DFT results

compound, symmetry, system, method, me* [m_0]
Mg2Zn3O5, "Imm2, no. 44", -1.5% (010) biaxial strain, r2SCAN, 0.28